Q: What does DFT (PBE) give for Sn2SiGeO8 [P1]?
A: The enthalpy of mixing ΔH_mix from the C2 end members SnSiO4 and SnGeO4 is 3.761 meV atom⁻¹.